We ran DFT (PBEsol) on the (110) surface of Rh2NiSn (Fm-3m) (8.6 Å film) and found that its average nearest-neighbor distance ⟨dNN⟩ is 2.594 Å, its slab thickness between the outermost nuclei is 6.856 Å and its separation of the closest pair of atoms is 2.566 Å.
When the (100) Y2CuSe surface (Cmcm) (d_slab = 7.7 Å) is calculated with r2SCAN meta-GGA, the average nearest-neighbor distance ⟨dNN⟩ is 2.773 Å, the slab thickness between the outermost nuclei is 6.626 Å and the separation of the closest pair of atoms is 2.632 Å.
We ran r2SCAN meta-GGA on the (110) MgRh2Si surface (Fm-3m) (d_slab = 10.5 Å) and found that its average nearest-neighbor distance ⟨dNN⟩ is 2.516 Å, its slab thickness between the outermost nuclei is 9.354 Å and its separation of the closest pair of atoms is 2.432 Å.
We ran r2SCAN meta-GGA on the (001) GaAl2PAs2 surface (Immm) (d_slab = 5.7 Å) and found that its average nearest-neighbor distance ⟨dNN⟩ is 2.518 Å, its slab thickness between the outermost nuclei is 3.914 Å and its separation of the closest pair of atoms is 2.425 Å.
When the (10-10) Zr2CoGa3 surface (P6_3/mmc) (d_slab = 9.0 Å) is calculated with r2SCAN meta-GGA, the average nearest-neighbor distance ⟨dNN⟩ is 2.655 Å, the slab thickness between the outermost nuclei is 7.799 Å and the separation of the closest pair of atoms is 2.493 Å.
We ran r2SCAN meta-GGA on the (11-20) surface of RhSn (P63/mmc) (7.8 Å film) and found that its average nearest-neighbor distance ⟨dNN⟩ is 2.598 Å, its slab thickness between the outermost nuclei is 5.970 Å and its separation of the closest pair of atoms is 2.588 Å.
We ran r2SCAN meta-GGA on the (001) TiPSe surface (Immm) (d_slab = 12.0 Å) and found that its average nearest-neighbor distance ⟨dNN⟩ is 2.522 Å, its slab thickness between the outermost nuclei is 11.23 Å and its separation of the closest pair of atoms is 2.331 Å.
We ran r2SCAN meta-GGA on the (100) Pd5Zn2Si surface (Pbam) (d_slab = 8.1 Å) and found that its average nearest-neighbor distance ⟨dNN⟩ is 2.458 Å, its slab thickness between the outermost nuclei is 7.001 Å and its separation of the closest pair of atoms is 2.344 Å.